First-principles data

At the r2SCAN+rVV10 level, FeIrSb6 [No. 12] shows a largest spin moment within a sphere of 1.49 μB and a best other order less best altermagnet of -1.2 meV per magnetic atom.
According to r2SCAN+U, Sr2FeOsO6 [No. 225] has a largest spin moment within a sphere of 3.95 μB.
At the r2SCAN level, LaTiAs [No. 129] shows a largest spin moment within a sphere of 0.30 μB.
At the r2SCAN+U level, Sr2CoMoO6 [P-1] shows a largest spin moment within a sphere of 2.61 μB.